Compound  Space group  Case  Method  Remark  Formation energy [eV/atom]  experiment
ordered Hf0.75Ti0.25Fe2  R3m  -  PET-OMat-S (machine-learned potential)  -  -0.31  -
SnNa2MgS4  P-42m  -  PET-OMAD-S (machine-learned potential)  -  -0.95  -
Zn5Mg2O7  Imm2  Imm2 ordering, 29% unlike pairs  DFT-r2SCAN  -  -2.01  -
MnMg6As2  P-62c  -  DFT-r2SCAN  not the ground state  -0.19  -
CaSnCl4  C2/m  -  DFT (LDA)  doubtful: it includes the strain energy of another functional's geometry  -1.86  -
La2Ag2ZnCd  P-3m1  -  MACE-MPA-0 (machine-learned potential)  -  -0.34  -
Ir6TaHf  Fm-3m  -  DFT-PBEsol  -  -0.76  -
Sn2MgCaP4  I-4  -  DFT-r2SCAN  -  -0.46  -
Cu2Te  Cmcm  -  rVV10  -  0.06  Cu2Te (phase not stated): formation enthalpy -10 kcal/mol (298 K)
AuAgSrSiTe3Se  P1  -  DFT-r2SCAN  -  -0.63  -
LuLaO3  P3m1  -  DFT-PBEsol  -  -3.51  -
SnPb3MgTe5  R3m  R3m ordering, 7% unlike pairs  GAM  doubtful: it includes the strain energy of another functional's geometry  -0.22  -
C18H8Se4  P2_1/c  -  DFT (LDA)  doubtful: it includes the strain energy of another functional's geometry  0.18  -
TaZrHfSe6  P3m1  -  DFT (LDA)  doubtful: it includes the strain energy of another functional's geometry  -1.13  -
Ni4Pt4Ta  I4/mmm  -  DFT-HSE06  doubtful  -0.45  -
YFe2NiGa4  R-3m  -  DFT-PBEsol  -  -0.32  -
TiIn2N3  Cmmm  -  MACE-MPA-0 (machine-learned potential)  -  -0.22  -
InAg2SbSe4  Cmme  -  DFT-HSE06  doubtful: it includes the strain energy of another functional's geometry  -0.30  -
Mo3V3Ge2  Pmm2  -  AM05  doubtful: it includes the strain energy of another functional's geometry  -0.37  -
Sr2CaNAs  Imma  -  DFT-PBEsol  -  -1.02  -
Pt7Si  Fm-3m  -  DFT (LDA)  doubtful: it includes the strain energy of another functional's geometry  -0.18  -
Co2AgTi  P4/mmm  -  DFT-PBEsol  -  -0.05  -
Pt2Ni3CoAl6  Amm2  -  DFT-r2SCAN  -  -0.77  -
Ba2SbBr  R-3m  -  rSCAN  -  -1.82  -